Simulation summary

compound	space group	functional	result
NiRh₄	Immm, No. 71	DFT-r2SCAN	unscreened plasma energy of free electrons 6.50 eV; least unscreened plasma energy over polarisations 5.90 eV; lowest plasmon 9.07 eV; plasmonic quality −ε1/ε2 at 633 nm 1.1; sunlight absorbed by an opaque piece 18 %; daylight through a 10 nm film 11 %
SrRhGa	Pnma, No. 62	DFT-r2SCAN	unscreened plasma energy of free electrons 3.32 eV; least unscreened plasma energy over polarisations 2.04 eV; lowest plasmon 11.09 eV; plasmonic quality −ε1/ε2 at 633 nm 0.22; sunlight absorbed by an opaque piece 43 %; daylight through a 10 nm film 30 %
Y₈CN₃S₄	R3̄m, No. 166	DFT-r2SCAN	unscreened plasma energy of free electrons 4.39 eV; least unscreened plasma energy over polarisations 3.85 eV; lowest plasmon 1.82 eV; width of clear window above plasmon 0.00 eV; sunlight absorbed by an opaque piece 60 %; daylight through a 10 nm film 74 %
LaCuSi₃	Cmmm, No. 65	DFT-r2SCAN	unscreened plasma energy of free electrons 3.94 eV; least unscreened plasma energy over polarisations 2.23 eV; lowest plasmon 15.17 eV; plasmonic quality −ε1/ε2 at 633 nm 0.13; sunlight absorbed by an opaque piece 41 %; daylight through a 10 nm film 26 %
Pd₂AuGa₂	P4/mbm, No. 127	DFT-r2SCAN	unscreened plasma energy of free electrons 5.67 eV; least unscreened plasma energy over polarisations 5.43 eV; lowest plasmon 12.42 eV; sunlight absorbed by an opaque piece 39 %; daylight through a 10 nm film 24 %; width of hyperbolic range 0.00 eV
Mg₂HfZn₉	R3̄m, No. 166	DFT-r2SCAN	unscreened plasma energy of free electrons 4.08 eV; least unscreened plasma energy over polarisations 3.52 eV; lowest plasmon 12.38 eV; sunlight absorbed by an opaque piece 36 %; daylight through a 10 nm film 14 %; width of hyperbolic range 0.00 eV
BaYTe₂	R3m, No. 160	r2SCAN+rVV10	unscreened plasma energy of free electrons 3.03 eV; least unscreened plasma energy over polarisations 2.20 eV; lowest plasmon 11.39 eV; interband onset 0.39 eV; sunlight absorbed by an opaque piece 69 %; daylight through a 10 nm film 83 %
Nb12AuAl3	Pmmm	DFT-r2SCAN	unscreened plasma energy of free electrons 2.94 eV; least unscreened plasma energy over polarisations 2.66 eV; lowest plasmon 18.78 eV; plasmonic quality −ε1/ε2 at 633 nm 0.26; sunlight absorbed by an opaque piece 35 %; daylight through a 10 nm film 18 %